DFT results

bodieite (Bi2(SO4)(TeO3)2); r²SCAN; mean on-site force constant Φ_ii of Bi: 183 N/m; mean on-site force constant Φ_ii of Te: 468 N/m; mean on-site force constant Φ_ii of S: 1157 N/m; mean on-site force constant Φ_ii of O: 253 N/m